Calculated properties

We ran r2SCAN ΔSCF on r2SCAN+rVV10 geometries on an O atom (in CO; bonded to C) of the adsorbed product of the step CoCp(CO)2 → Co(C5H5)(CO)* + CO* on pristine Cu(100) (adsorbed at an areal density of 0.99/nm²) (remark: not checked against measurements; the product may have lower forms) and found that its ΔE_B(O 1s) + Φ(adsorbate-free surface), relative to gaseous (C5H5)Co(CO)2, O bonded to C is -3.29 eV, its initial-state part of the O 1s shift (relative to O bonded to C in gaseous CoCp(CO)2, after adding the adsorbate-free surface's work function) is 0.25 eV and its final-state (screening) part of the O 1s shift (relative to O bonded to C in gaseous CoCp(CO)2, after adding the adsorbate-free surface's work function) is -3.54 eV.
When an O atom (bonded to 2 In at 2.13 to 2.15 Å and 2 Hf at 2.18 to 2.25 Å; 2.3 Å from the defect's centre; 0.3 Å into the amorphous In2O3 from the interface) at an O vacancy (charge +2; 1.3 Å into the amorphous In2O3 from the interface) in a stack of all-amorphous HfO2-on-In2O3 stack is calculated with r2SCAN ΔSCF on HSE06 geometries (remark: atoms' shifts narrowly missed their lab check; one small model of the interface; includes a wider rearrangement of the stack), the O 1s binding energy shift relative to the average inside the defect-free amorphous In2O3 is 0.75 eV.
When an O atom (bonded to 1 Si at 1.62 Å and 2 Hf at 2.19 to 2.23 Å; 2.3 Å from the defect's centre; at the interface) at an O vacancy (charge +1; spin moment 1 μB; 0.7 Å into the monoclinic HfO2 from the interface) in a stack of monoclinic HfO2(001) on amorphous SiO2 is calculated with PBEsol ΔSCF on HSE06 geometries (remark: atoms' shifts narrowly missed their lab check; one small model of the interface; the mean of any spin-split line), the O 1s core-level shift relative to the mean binding energy inside the defect-free monoclinic HfO2 is 1.37 eV.
When the Ta_{Hf}-C_{O} associate in ZrHfO4 [Pc, monoclinic] (polar orthorhombic phase, Hf and Zr in alternate (001) planes, charge +3, on the O site with 2 Hf at 2.04 to 2.13 Å and 1 Zr at 2.17 Å, atom: O with 1 C at 1.51 Å, 1 Ta at 2.05 Å, 1 Zr at 2.35 Å and 1 Hf at 2.65 Å, 1.5 Å from the defect) is calculated with r2SCAN ΔSCF (remark: such values missed their lab check), the O 1s core-level shift relative to the same site in the perfect crystal is 2.21 eV, the O 1s XPS chemical shift vs. the mean of all oxygen sites in the defect-free crystal is 1.99 eV, the initial-state O 1s binding-energy shift with respect to the corresponding site in the pristine crystal is 2.33 eV and the screening contribution to the O 1s binding-energy shift with respect to the corresponding site in the pristine crystal is -0.12 eV.
When an O atom (bonded to 1 W at 1.78 Å and 1 Zn at 2.15 Å with an angle of 102°; bonded to the added W; 6.3 Å into the amorphous In3GaZn2O8 from the other interface) at W on In's site with added H (charge +3; spin moment 1 μB; 7.0 Å into the amorphous In3GaZn2O8 from the interface) in a stack of all-amorphous Al2O3-on-In3GaZn2O8 stack is calculated with PBEsol ΔSCF on HSE06 geometries (remark: atoms' shifts narrowly missed their lab check; one small model of the interface; the mean of any spin-split line; includes a wider rearrangement of the stack), the ΔBE (O 1s, same atom, with defect minus without) is 1.71 eV.
We ran r2SCAN ΔSCF on HSE06 geometries on an O atom (bonded to 2 Si at 1.62 to 1.65 Å with an angle of 150°; 3.2 Å from the defect's centre; 0.7 Å into the amorphous SiO2 from the interface) at a Si dangling bond (backed by three O) (charge 0; spin moment 1 μB; 3.2 Å into the amorphous SiO2 from the interface) in a stack of SiO2 on the (001) surface of Si0.5Ge0.5 constrained in plane to the silicon lattice (remark: atoms' shifts narrowly missed their lab check; one small model of the interface; the alloy is an ordered stand-in; the mean of any spin-split line) and found that its ΔBE (O 1s, same atom, with defect minus without) is -0.01 eV.
We ran r2SCAN ΔSCF on HSE06 geometries on an O atom (bonded to 3 Ga at 1.93 to 2.04 Å; 3.7 Å from the defect's centre; 4.0 Å into the amorphous InGa3Zn2O8 from the other interface) at an O vacancy with added 2 H (charge +4; 6.2 Å into the amorphous InGa3Zn2O8 from the interface) in a stack of all-amorphous HfO2-on-InGa3Zn2O8 stack (remark: atoms' shifts narrowly missed their lab check; one small model of the interface; includes a wider rearrangement of the stack; atoms move off their sites; the passivant doesn't stay bonded at the defect) and found that its O 1s binding energy shift relative to the average inside the defect-free amorphous InGa3Zn2O8 is 0.30 eV.
We ran PBEsol ΔSCF on r2SCAN geometries on the v_{O}-Sr_{Hf} associate in monoclinic HfO2 (charge -2, on the O site with 3 Hf at 2.04 to 2.14 Å, atom: O with 2 Hf at 1.95 to 2.04 Å and 1 Sr at 2.28 Å, 2.3 Å from the defect) (remark: such values missed their lab check) and found that its O 1s core-level shift relative to the same site in the perfect crystal is -1.04 eV and its O 1s XPS chemical shift vs. the mean of all oxygen sites in the defect-free crystal is -1.27 eV.
We ran r2SCAN ΔSCF on the O atom (of those within 4 Å) whose 1s level changes most at an O vacancy holding one H (charge +1) in In-Ga-O in the amorphous phase (In:Ga at. ratio 2:1) (remark: not checked against measurements; a learned potential made the glass; without the cell's charged background, about 0.2 eV higher per unit of positive charge; some sites aren't minima in HSE06; some sites include a lasting rearrangement of the glass) and found that its average O 1s chemical shift from the mean oxygen binding energy in the defect-free film (24 sites) is 0.15 eV, its ΔBE(O 1s) relative to the O mean in the defect-free film (min of 24 sites) is -0.58 eV, its O 1s core-level binding energy shift relative to the O average in the defect-free film (maximum over 24 sites) is 0.67 eV, its mean O 1s binding-energy shift of the 5 sites coordinated by 2 In and 1 Ga, referenced to the mean for O in the defect-free film is -0.08 eV, its mean O 1s binding-energy shift of the 3 sites coordinated by 2 In and 2 Ga, referenced to the mean for O in the defect-free film is 0.37 eV and its mean O 1s binding-energy shift of the 8 sites coordinated by 3 In and 1 Ga, referenced to the mean for O in the defect-free film is 0.34 eV.
We ran HSE06 ΔSCF on r2SCAN geometries on an O atom (neighbours Ga at 1.85 Å (which has 5 O), Ga at 1.87 Å (5 O), In at 2.11 Å (6 O)) in non-crystalline In–Ga–Zn oxide with [In]:[Ga]:[Zn] = 1:2:1 (undefected host, quenched structure no. 7) (remark: not checked against measurements; a learned potential made the glass) and found that its E_B(O 1s) − ⟨E_B(O 1s, defect-free film)⟩ is -0.59 eV.
We ran r2SCAN ΔSCF on r2SCAN+rVV10 geometries on an O atom (in C3CoNO4; bonded to C; O-C 1.13 Å) of reacted Co(CO)3(NO) (split into C2CoNO3 (on Ir) and CO (on Ir and O)) on (2×2)-O_fcc/Ir(111) at θ_O = 0.25 (adsorbed at an areal density of 0.98/nm²) (remark: not checked against measurements; other products may be lower; a charge-transfer final state, so the main line may lie higher) and found that its ΔBE(O 1s) vs. O bonded to C in Co(CO)3(NO)(g) (adsorbate-free surface work function Φ added) is -1.53 eV and its electronic relaxation part of the work-function-corrected oxygen 1s XPS shift vs. O attached to C in Co(CO)3(NO) vapour (Φ of the adsorbate-free surface added) is -2.16 eV.
We ran r2SCAN ΔSCF on r2SCAN+rVV10 geometries on an O atom (in CO; bonded to C) of reacted Mo(CO)6 (split into C5MoO5 (on Ni) and CO (on Ni)) on pristine Ni(111) (adsorbed at an areal density of 1.20/nm²) (remark: not checked against measurements; other products may be lower) and found that its O 1s XPS chemical shift (work function of the adsorbate-free surface added) from O bound to C in gas-phase molybdenum hexacarbonyl is -4.14 eV, its initial-state part of the O 1s shift (relative to O bonded to C in gaseous hexacarbonylmolybdenum, after adding the adsorbate-free surface's work function) is -1.15 eV and its final-state (screening) part of the O 1s shift (relative to O bonded to C in gaseous hexacarbonylmolybdenum, after adding the adsorbate-free surface's work function) is -2.99 eV.
When an O atom (bonded to 1 H at 0.96 Å, 1 Ga at 1.85 Å and 1 Zn at 2.10 Å; bonded to the added H; 1.9 Å into the amorphous InGa3Zn2O8 from the interface) at a Ga vacancy with added H (charge -2; 1.6 Å into the amorphous InGa3Zn2O8 from the interface) in a stack of all-amorphous Al2O3-on-InGa3Zn2O8 stack is calculated with HSE06 ΔSCF (remark: atoms' shifts narrowly missed their lab check; one small model of the interface; includes a wider rearrangement of the stack; atoms move off their sites), the ΔBE (O 1s, same atom, with defect minus without) is 0.85 eV.
We ran r2SCAN ΔSCF on an O atom (neighbours Ga at 1.86 Å (which has 4 O), In at 2.12 Å (5 O), In at 2.14 Å (5 O); 2.19 Å from the defect) at an O vacancy (charge +2; the missing O was bonded to 1 In and 2 Ga; nearest metals Ga at 1.8 Å, Ga at 2.3 Å, In at 2.5 Å, In at 3.1 Å and In at 3.4 Å) in In-Ga-O in the amorphous phase (In:Ga at. ratio 1:1) (remark: not checked against measurements; a learned potential made the glass; without the cell's charged background, about 0.2 eV higher per unit of positive charge) and found that its E_B(O 1s) − ⟨E_B(O 1s, defect-free film)⟩ is 0.41 eV.
We ran HSE06 ΔSCF on an O atom (bonded to 2 Si at 1.61 to 1.63 Å with an angle of 152°; 3.2 Å from the defect's centre; 0.4 Å into the amorphous SiO2 from the interface) at a regular Si-Si bond with added H (charge +1; 0.1 Å into the Si from the interface) in a stack of SiO2/Si(001) (remark: atoms' shifts narrowly missed their lab check; one small model of the interface; the passivant doesn't stay bonded at the defect; the named bond stays whole, and another breaks) and found that its O 1s binding energy shift relative to the average inside the defect-free amorphous SiO2 is -0.20 eV.
We ran HSE06 ΔSCF on an O atom (bonded to 3 Hf at 2.06 to 2.14 Å; 1.9 Å from the defect's centre; 6.9 Å into the amorphous HfO2 from the interface) at an O vacancy (charge +2; 6.6 Å into the amorphous HfO2 from the interface) in a stack of HfO2/Si(001) (remark: atoms' shifts narrowly missed their lab check; one small model of the interface; not converged with the cell's size) and found that its O 1s binding energy shift relative to the average inside the defect-free amorphous HfO2 is 0.56 eV.
We ran PBEsol ΔSCF on HSE06 geometries on an O atom (bonded to 3 Zr at 2.11 to 2.23 Å; 4.4 Å from the defect's centre; 3.6 Å into the amorphous ZrO2 from the other interface) at an O vacancy (charge 0; 4.1 Å into the amorphous ZrO2 from the interface) in a stack of amorphous ZrO2 on amorphous Al2O3 (remark: atoms' shifts narrowly missed their lab check; one small model of the interface; includes a wider rearrangement of the stack) and found that its O 1s binding energy shift relative to the average inside the defect-free amorphous ZrO2 is -0.18 eV, its initial-state term of the O 1s XPS chemical shift, measured from the mean peak position within the amorphous ZrO2 layer of the model without the defect is -0.04 eV and its final-state term in ΔE_B(O 1s), taking the interior mean of the defect-free amorphous ZrO2 as zero is -0.14 eV.
When an O atom (neighbours Ga at 1.87 Å (which has 4 O), Ga at 1.90 Å (5 O), Ga at 2.15 Å (3 O); 3.08 Å from the defect) at an O vacancy holding one H (charge -1; as H on metal; the missing O was bonded to 3 Ga; nearest metals Ga at 1.8 Å, Ga at 1.8 Å, Ga at 2.0 Å, Ga at 3.3 Å and Ga at 3.6 Å) in amorphous In-Ga oxide (In:Ga = 1:5) is calculated with LAK ΔSCF on r2SCAN geometries (remark: not checked against measurements; a learned potential made the glass; metals trap two of the electrons, and in HSE06 such forms are almost never as stable as charge +1; without the cell's charged background, about 0.2 eV higher per unit of positive charge), the E_B(O 1s) − ⟨E_B(O 1s, defect-free film)⟩ is -0.12 eV.
We ran r2SCAN ΔSCF on HSE06 geometries on an O atom (bonded to 2 Si at 1.67 Å with an angle of 158°; 1.3 Å from the defect's centre; 0.4 Å into the Si0.75Ge0.25 from the Si0.75Ge0.25/SiO2 interface at the channel's upper face) at a Si vacancy (charge -1; spin moment 1 μB; 1.7 Å into the Si0.75Ge0.25 from the Si0.75Ge0.25/SiO2 interface at the channel's upper face) in a stack of HfO2/SiO2 on Si0.75Ge0.25(001) strained to Si (remark: atoms' shifts narrowly missed their lab check; one small model of the interface; the alloy is an ordered stand-in; the mean of any spin-split line; atoms move off their sites) and found that its ΔBE (O 1s, same atom, with defect minus without) is -0.44 eV.
We ran r2SCAN ΔSCF on an O atom (neighbours In at 2.11 Å (which has 6 O), In at 2.11 Å (5 O), In at 2.17 Å (6 O), In at 2.58 Å (4 O); 3.72 Å from the defect) at an O vacancy holding one H (charge -1; as H on metal; the missing O was bonded to 2 In and 2 Zn; nearest metals Zn at 1.9 Å, In at 2.2 Å, In at 2.3 Å, Zn at 2.3 Å and Zn at 3.0 Å) in amorphous In-Ga-Zn oxide (In:Ga:Zn = 3:1:1) (remark: not checked against measurements; a learned potential made the glass; it may ionize in a larger cell; metals trap two of the electrons, and in HSE06 such forms are almost never as stable as charge +1; without the cell's charged background, about 0.2 eV higher per unit of positive charge) and found that its E_B(O 1s) − ⟨E_B(O 1s, defect-free film)⟩ is -0.22 eV.
When an O atom (neighbours Ga at 1.87 Å (which has 4 O), Ga at 1.94 Å (4 O), Ga at 2.07 Å (5 O), In at 2.43 Å (6 O); 3.42 Å from the defect) at an O vacancy holding one H (charge +1; as H on metal; the missing O was bonded to 1 In, 1 Ga and 2 Zn; nearest metals Zn at 1.9 Å, Zn at 1.9 Å, In at 2.2 Å, Ga at 2.5 Å and Ga at 3.6 Å) in non-crystalline In–Ga–Zn oxide with [In]:[Ga]:[Zn] = 1:4:1 is calculated with r2SCAN ΔSCF (remark: not checked against measurements; a learned potential made the glass; without the cell's charged background, about 0.2 eV higher per unit of positive charge), the E_B(O 1s) − ⟨E_B(O 1s, defect-free film)⟩ is 0.87 eV.
We ran r2SCAN ΔSCF on HSE06 geometries on an O atom (bonded to 2 Hf at 2.03 to 2.04 Å and 1 Zn at 2.07 Å; 2.4 Å from the defect's centre; 1.5 Å into the amorphous HfO2 from the interface) at an O vacancy with added NH (charge 0; 0.1 Å into the amorphous In3GaZn2O8 from the interface) in a stack of all-amorphous HfO2-on-In3GaZn2O8 stack (remark: atoms' shifts narrowly missed their lab check; one small model of the interface; a lower structure may be missing) and found that its ΔBE (O 1s, same atom, with defect minus without) is -0.06 eV.
When an O atom (bonded to C, and to Al of the surface) of intact adsorbed HCOOH on bare Al(111) (coverage 0.91 per nm²) is calculated with PBEsol ΔSCF on r2SCAN+rVV10 geometries (remark: not checked against measurements), the ΔBE(O 1s) vs. O bonded to C in HCOOH(g) (adsorbate-free surface work function Φ added) is -3.58 eV.
When an O atom (bonded to 2 Si at 1.64 to 1.66 Å with an angle of 139°; 2.0 Å from the defect's centre; 0.1 Å into the Si from the Si/SiO2 interface at the channel's lower face) at a Si dangling bond (backed by two Si and one O) with added F (charge 0; 0.2 Å into the amorphous SiO2 from the Si/SiO2 interface at the channel's lower face) in a stack of HfO2/SiO2/Si(001) structure with nitridation of the SiO2 layer is calculated with HSE06 ΔSCF (remark: atoms' shifts narrowly missed their lab check; one small model of the interface), the ΔBE (O 1s, same atom, with defect minus without) is 0.16 eV.